Simulation summary

transition-state theory on r2SCAN+rVV10 run on amorphous SiO2 film surface with an areal OH density of 4.1/nm², bis(ethylcyclopentadienyl)ruthenium adsorbed on a full inhibitor layer of acetic acid (bound by AcOH + OH* → C2H3O2* + H2O; 3.4 per nm²), 10 Pa gas pressure, 1.45 nm² cell (remark: not checked against measurements; one patch of a glass that a learned potential made; the slab has a lower form; with estimated vibrations) finished: log10 of the equilibrium fractional coverage of the molecular (non-dissociated) precursor state at 250 °C, ignoring its reactions = -7.4